With MACE-MPA-0 (machine-learned potential), we obtain for Al5PAs3Sb (Imm2) (Imm2 order with 40% unlike pairs) a relative energy vs. the Imm2 ordering with 20% heteroatomic pairs of -0.699 meV atom⁻¹.